DFT results

Crystal & Space group & System & Method & Remark & Result \\
\hline
TaSi2 & P6222 & free-standing 0.48 nm diameter [2-1-10] nanowire, 6 atoms per repeat, as Ta2Si4 & PBEsol + non-self-consistent spin-orbit coupling on rescaled r2SCAN geometries & partly reconstructed from the ideal cut & density of states at the Fermi level (broadened, with the Fermi level inside its gap) 0.338 states/(eV atom) \\
otherwise clean silicon (001)-(2×1) surface & - & reaction H* + H* → H2(g) (recombinative desorption) at the two atoms of one dimer (Si-H and Si-H), slab model with a 2.36 nm² lateral cell & HSE06-D3(BJ)//r2SCAN+rVV10 & not checked against measurements & reaction energy (to the separated products) 2.04 eV; reaction energy (to the adsorbed products, before desorption) 1.94 eV; desorption energy of the gaseous product 0.10 eV \\
gaseous Ni(PF3)3 & - & name: tris(trifluorophosphine)nickel & binary-encounter-Bethe (BEB) theory on Hartree-Fock orbitals with an ωB97M-V threshold & not checked against measurements; its ionization threshold is unsure; Hartree-Fock's electronic state may differ from DFT's & total electron-impact ionization cross section at 70 eV 16.1 Å²; total electron-impact ionization cross section at 100 eV 17.6 Å²; total electron-impact ionization cross section at 200 eV 16.7 Å²; total electron-impact ionization cross section at 500 eV 11.5 Å²; total electron-impact ionization cross section at 1000 eV 7.42 Å² \\
gas-phase reaction WOF2 → WF2 + O & - & - & optB88-vdW//PBE0-D3(BJ) & not checked against measurements; spin-orbit coupling is treated only roughly; a ground state's spin is unsure & reaction enthalpy at 298 K 783.4 kJ/mol \\
gas-phase GaH3(PH3) fragmenting into GaH2(PH3) and atomic hydrogen & - & - & B2GP-PLYP-D3(BJ)//ωB97X-D3(BJ) & not checked against measurements & bond dissociation energy at 0 K 3.37 eV \\
bare α-Al2O3(0001) & - & ordered monolayer of the carboxylic acid C5H10O2 (R-COOH → RCOO* + H*, R = butyl, H* on a surface anion), 2.56 molecules per nm², 1 per cell & optB88-vdW on rev-vdW-DF2 geometries & this kind of calculation missed its lab check; such changes were mostly too negative & change in work function on coating (the step in the vacuum level, with no band bending) -0.99 eV \\
cyclo[CH2CH2CH2CH2CH2CH2] on Si-terminated tetragonal MoSi2(112) & - & - & detailed balance with unit sticking on r2SCAN+rVV10//rev-vdW-DF2 & the same calculation in rev-vdW-DF2 missed its lab check on binding energies & log10 of the desorption rate constant in s⁻¹ (200 °C) 10.9; log10 of the desorption rate constant in s⁻¹ (300 °C) 11.6; log10 of the desorption rate constant in s⁻¹ (400 °C) 12.1 \\
regular arsenic-arsenic bond near the interface of Al2O3 with the arsenic-terminated (001) face of In0.5Ga0.5As & - & 1.2 Å into the In0.5Ga0.5As from interface 2, the lower As-terminated (001) face of In0.5Ga0.5As against Al2O3, total charge 0, reaction: As-As + H2 → As-H + H-As & r2SCAN+rVV10 + transition-state theory with a kT/h prefactor & one path at one site in one model; a higher saddle may be missing; more than one step, with one saddle converged; not checked against measurements & log10 of the zero-point-corrected forward rate per second (at 125 °C) 2.0; log10 of the zero-point-corrected forward rate per second (at 400 °C) 6.7; log10 of the zero-point-corrected reverse rate per second (at 125 °C) 1.7; log10 of the zero-point-corrected reverse rate per second (at 400 °C) 6.5 \\